{"compound": "CdZn₂STe₂", "space_group": "C222", "method": "PBEsol", "elastic Debye temperature [K]": 230.6}
{"compound": "PdAu2In", "space_group": "P3m1", "system": "-0.75% uniaxial strain along [11-20]", "method": "PBEsol", "density of states within about 0.2 eV of the Fermi level [states/eV per atom]": 0.355, "mean Fermi velocity [10⁵ m/s]": 7.544, "energy relative to the unstrained cell [meV/atom]": -0.010, "uniaxial stress, positive in tension [GPa]": 0.005}
{"compound": "RhLiZnGa", "space_group": "Pm", "system": "uniaxially strained by +2.25% along [001], zero transverse strain", "method": "MACE-MPA-0 (machine-learned potential)", "energy relative to the unstrained cell [meV/atom]": 3.139, "uniaxial stress, positive in tension [GPa]": 3.011}
{"compound": "CeAuOS", "space_group": "Cmme", "system": "strained +3.6% in shear between [010] and [001]", "method": "PBEsol", "remark": "doubtful", "density of states within about 0.2 eV of the Fermi level [states/eV per atom]": 1.748}
{"compound": "Ti₄PdPtNi₂Si₄", "space_group": "Pm", "method": "PBEsol", "electron effective mass [m_e]": 1.30}
{"compound": "PtNi7", "space_group": "P-6m2", "system": "on the lattice of CoNi7", "method": "LDA", "density of states within about 0.2 eV of the Fermi level [states/eV per atom]": 1.756, "spin polarisation near the Fermi level [%]": -72.25, "largest spin moment on one atom [μB]": 0.672, "magnetocrystalline anisotropy (positive for an easy axis) [meV/atom]": 0.083, "magnetocrystalline anisotropy per volume (positive for an easy axis) [MJ/m³]": 1.324, "orbital moment of the most magnetic element [μB]": 0.033}
{"compound": "C₁₀H₄Cl₂N₂S", "space_group": "P-1", "system": "pressure: 3 GPa", "method": "rVV10", "remark": "doubtful", "hole mass (harmonic mean over directions) [m_e]": 1.100}
{"compound": "BaCaV2O7", "space_group": "C2", "method": "r²SCAN+D3(BJ)-ATM", "formation energy [eV/atom]": -3.01}
{"compound": "Ti₂Mn₂Co₂AlGe", "space_group": "P-4m2", "method": "PET-OMat-S (machine-learned potential)", "volume [Å³/atom]": 12.4}
{"compound": "Heusler TiPd₂Al", "method": "HSE06", "volume [Å³/atom]": 14.9}
{"compound": "Co₃Ni₃GeSi₅", "space_group": "Pmm2", "method": "PET-OMat-S (machine-learned potential)", "shear modulus (Hill average) [GPa]": 66.96, "Young's modulus (Hill average) [GPa]": 177.9, "Poisson's ratio (Hill average)": 0.328, "longitudinal speed of sound in a polycrystal [km/s]": 6.254, "transverse speed of sound in a polycrystal [km/s]": 3.163, "elastic Debye temperature [K]": 465.0}
{"compound": "HfNiSi3", "space_group": "P2/m", "system": "-1.6% biaxial strain in the (100) plane", "method": "SevenNet-l3i5 (machine-learned potential)", "volume [Å³/atom]": 14.6}
{"compound": "MnCo₃Pt₂Ni₂", "space_group": "P-4m2", "method": "LDA", "lowest optical phonon at the zone centre (negative if imaginary) [cm⁻¹]": 103.8}
{"compound": "Au2ZnO4", "space_group": "Fd-3m", "method": "SevenNet-l3i5 (machine-learned potential)", "volume [Å³/atom]": 13.5}
{"compound": "Hf₃Ru₄Zn", "space_group": "R-3m", "method": "PBEsol", "volume [Å³/atom]": 15.7}
{"compound": "zinc iron oxide", "space_group": "I4₁/amd", "method": "HSE06", "largest spin moment on one atom [μB]": 4.205, "measured": "ZnFe2O4 (Fd-3m): ordered moment 4 μB (for Fe, 4.2 K)"}
{"compound": "CuTiN₂", "space_group": "Pnma", "method": "SG4", "density of states within about 0.4 eV of the Fermi level [states/eV per atom]": 0.292}
{"compound": "Mg₂Cd₅Se₇", "space_group": "R3m", "method": "PBEsol", "electron effective mass [m_e]": 0.09}
{"compound": "Hf3Zr6Ti3Fe2Se4", "space_group": "P31m", "system": "at 6 GPa", "method": "HSE12+SOC", "density of states within about 0.4 eV of the Fermi level [states/eV per atom]": 0.407}
{"compound": "YCu₂Al₃", "space_group": "P6/mmm", "method": "rMS-RPBEl", "remark": "doubtful: it includes the strain energy of another functional's geometry", "formation energy [eV/atom]": -0.45}
{"compound": "vanadium(II) oxide", "space_group": "F-43m", "method": "RPA@r²SCAN", "remark": "not the ground state", "energy relative to the R-3m structure [meV/atom]": 127.2}
{"compound": "SrZrNi₂Sb₂", "space_group": "R3m", "method": "SevenNet-0 (machine-learned potential)", "elastic constant C44 [GPa]": 24.22, "Poisson's ratio (Hill average)": 0.327, "longitudinal speed of sound in a polycrystal [km/s]": 3.896, "transverse speed of sound in a polycrystal [km/s]": 1.976, "elastic Debye temperature [K]": 230.8}
{"compound": "Ba₂IrCuO₆", "space_group": "I4/m", "system": "under biaxial strain of +3% in the (100) plane, other dimensions fixed", "method": "HSE06", "remark": "doubtful", "magnetic moment [μB/atom]": 0.00}
{"compound": "CoNi₄Cu₃", "space_group": "Cmm2", "method": "EAM (force field)", "shear modulus (Hill average) [GPa]": 75.29, "Young's modulus (Hill average) [GPa]": 194.8, "Poisson's ratio (Hill average)": 0.293, "longitudinal speed of sound in a polycrystal [km/s]": 5.370, "transverse speed of sound in a polycrystal [km/s]": 2.903, "elastic Debye temperature [K]": 430.4}